| Crystal | Space group | System | Theory | Remark | Result |
|---|---|---|---|---|---|
| Y2LuScO6 | P-6m2 | - | HSE | - | volume 14.1 Å³ per atom |
| CaCrF5 | C2/c | O substituting for F (site 2 of 3), 1 in 20 | LDA | doubtful: it includes the strain energy of another functional's geometry | substitution energy 1.86 eV |
| Pd3Se4 (110) | C2/m | 10.9 Å thick film | PET-OMAD-S (machine-learned potential) | - | surface energy 0.57 J/m² |
| GaB2P2Sb | P3m1 | (11-20) surface, 3.6 Å film | GGA-PBEsol | - | ionization potential 5.34 eV |